* BaH2SiP4O14 (P-1, #2), N-on-O substitution (NO) (site 5 of 7), 7.14% N: PBE0 (remark: doubtful) calculated widest gap near the Fermi level 4.685 eV
* PtTe2 (P-3m1, #164), In-on-Pt substitution (InPt), 1 in 9: PET-OMat-S (machine-learned potential) (remark: doubtful: it relaxed to a cell whose proportions differ from the given one's by over 8%) substitution energy 1.13 eV
* TiNi2Si6 (P-3m1, #164), Sc-on-Ti substitution (ScTi), 1 in 4: GGA-PBEsol density of states within about 0.4 eV of the Fermi level 0.348 states/eV per atom
* C40 TaSi2, Au-on-Ta substitution (AuTa), 5.56% Au: HSE density of states within about 0.4 eV of the Fermi level 0.245 states/eV per atom
* CdZn3S3Se (P3m1), neutral S vacancy (next to 3 Cd and 1 Zn), 32-atom cell, from the pure elements: MACE-MPA-0 (machine-learned potential) formation energy 2.37 eV
* MoPd5 (Cmmm, #65), (010) surface plane, 17.4 Å film: optB86b-vdW work function 4.83 eV
* orthorhombic YVO3, (001) surface plane, 5.2 Å film: HSE12s (remark: doubtful: this k-mesh is coarse for a metal) ionization potential 5.53 eV
* Ca2Ni12P7 (P-6, #174), S-on-P substitution (SP) (9-fold site), 1 in 14: r²SCAN substitution energy 0.37 eV
* SrPdAuGa2 (Cmme, #67), neutral Au on the Ga site (AuGa) (4-fold site), 30-atom cell: r²SCAN density of states within about 0.4 eV of the Fermi level 0.457 states/eV per atom
* MoRu6 (C2/m, #12), (100) surface plane, 8.4 Å film: r²SCAN mean distance to the nearest neighbour 2.568 Å, distance between the film's outermost nuclei 7.480 Å, shortest distance between two atoms 2.538 Å
* La2TeH4 (R-3m): HSE formation energy -1.02 eV/atom
* CoPd2 (I4/mmm, #139), (001) surface plane, 11.1 Å film: r²SCAN density of states within about 0.2 eV of the Fermi level 0.658 states/eV per atom, spin polarisation near the Fermi level -50.43 %, largest spin moment on one atom 2.248 μB
* Cd8SSe7 (P3m1, #156), Zn-on-Cd substitution (ZnCd) (site 7 of 8), 1 in 24: r²SCAN substitution energy -0.15 eV
* SnAl4O7 (Pmn21, #31), Bi-on-Sn substitution (BiSn), 1 in 4: HSE (remark: doubtful: two programs disagree under PBEsol) largest spin moment on one atom 0.184 μB
* Rh2Pt (Pnma), neutral Pt vacancy, 24-atom cell: BEEF-vdW density of states within about 0.4 eV of the Fermi level 1.601 states/eV per atom
* ScZr3Ru4 (R-3m, #166), (10-10) surface plane, 3.9 Å film: r²SCAN density of states within about 0.2 eV of the Fermi level 0.967 states/eV per atom
* La2YRhPd2Sn3 (Amm2, #38), (010) surface plane, 19.6 Å film: r²SCAN+SOC (remark: doubtful: it includes the strain energy of another functional's geometry) surface energy 1.14 J/m2
* CdHg2S3 (C2), Zn substituting for Hg, 1 in 8: MACE-MPA-0+D3(BJ) (machine-learned potential) substitution energy -0.64 eV
* CdMn2Br6, neutral vacancy on the Br sublattice (VBr) in a sheet, 36-atom cell: HSE calculated widest gap near the Fermi level 3.617 eV, net spin moment of the cell 39 μB, largest spin moment on one atom 4.626 μB
* WPt3 (P63/mmc, #194): OFR2 (remark: doubtful: it includes the strain energy of another functional's geometry) formation energy -0.22 eV/atom
* Cu2CdIn2Se5 (Cm, #8), (010) surface plane, 8.3 Å film: r²SCAN calculated band gap 0.79 eV
* La5Ir2Zn5 (C2/m, #12), (100) surface plane, 17.2 Å film: HSE12s (remark: doubtful: it includes the strain energy of another functional's geometry) surface energy 0.89 J/m2
* CsMnBiCl6 (P312), (11-20) surface, 6.8 Å film: HISS largest spin moment on one atom 4.503 μB
* Ga2SSeTe (Cc, #9): r²SCAN-L calculated band gap 1.85 eV
* PtCuAl (P-3m1, #164), Pd-on-Pt substitution (PdPt), 1 in 12: HSE substitution energy 0.28 eV
* Sc8RuCu2 (C2/m, #12), (110) surface plane, 4.5 Å film: r²SCAN work function 2.97 eV
* Mg2YIn3 (C2/m): HISS density of states within about 0.4 eV of the Fermi level 0.327 states/eV per atom
* KIBr2 (R-3m, #166), Se-on-Br substitution (SeBr), 1 in 14: GGA-PBEsol net spin moment of the cell 1 μB, largest spin moment on one atom 0.376 μB
* RhCo3 (P4/mmm, #123): PBEsol+DMFT largest lasting moment of a d shell in the paramagnet 0.794 μB, largest instantaneous moment of a d shell 1.646 μB, mass enhancement of the quasiparticles 2.173
* Li3TaO4 (C2/m, #12), (010) surface plane, 4.6 Å film: mBEEF (remark: doubtful: it includes the strain energy of another functional's geometry) surface energy 1.79 J/m2
* La2AuAl7 (P4mm, #99): OFR2 density of states within about 0.4 eV of the Fermi level 0.382 states/eV per atom
* Sn3GeO8 (Immm, #71), (001) surface plane, 10.0 Å film: r²SCAN ionization potential 7.48 eV